When As<sub>2</sub>In<sub>4</sub>PSb [P-42m] is calculated with SevenNet-0 (machine-learned potential), the atomic volume is 30.4 Å³ per atom.

When CrN<sub>2</sub>Zr [P-3m1] is calculated with MACE-MPA-0 (machine-learned potential) (remark: not the ground state), the single-crystal elastic constant C44 is 78.99 GPa.

We ran PET-OMAD-S (machine-learned potential) on ordered Hf<sub>0.375</sub>Ti<sub>0.625</sub>N [Pmmm] and found that its formation enthalpy is -1.93 eV per atom.

We ran GGA-PBEsol on cubic perovskite BZO and found that its electron effective mass m* is 0.47 m0.